compound; symmetry; case; theory; remark; ionisation energy [eV]
Pd2Se3; -; neutral Pd-on-Se antisite (PdSe) (3-fold site) in a sheet, 20-atom host supercell; HLE16; -; 6.43
ordered MoS1.5Te0.5; #26; 2D slab, 3L; DFT-LDA; doubtful; 6.10
ordered TlOCl0.5Br0.5; #25; 2D slab, 3L; LAK; doubtful; 7.83
AuO; #15; (001) facet, 5.1-Å-thick slab; GGA-PBEsol; -; 6.18
PbSnS2; #14; 2D slab, 2L; r2SCAN meta-GGA; -; 4.51
aluminum monoxycarbide; #122; (110) facet, 4.7-Å-thick slab; GGA-PBEsol; -; 4.86
MgHgZnS3; #44; (010) facet, 6.0-Å-thick slab; HSE06 hybrid DFT; -; 6.21
Mg2CuAs2O8; #2; (001) facet, 18.6-Å-thick slab; HISS; -; 9.59
ordered WS1.5Se0.5; #8; 2D slab, 2L; optB88-vdW; doubtful; 5.81
RbZnI3; #12; (001) facet, 17.5-Å-thick slab; HSE06 hybrid DFT; -; 6.59
Al2SiTe; I-42d; (110) surface, 10.5 Å film; DFT-LDA; -; 5.09
Sr2CdSb2; #36; (110) facet, 9.1-Å-thick slab; r2SCAN meta-GGA; -; 3.23
BaSF; #12; (100) facet, 11.7-Å-thick slab; HSE12s; -; 3.87
Cd2Zn3S4Se; I-4m2; (100) surface, 5.9 Å film; GGA-PBEsol; -; 5.62
zinc silicate; #121; (100) facet, 11.8-Å-thick slab; r2SCAN meta-GGA; -; 8.02
PdCo2Ta4Se12; -; neutral Co-on-Se antisite (CoSe) (site 3 of 6) in a sheet, 38-atom host supercell; r2SCAN meta-GGA; -; 5.26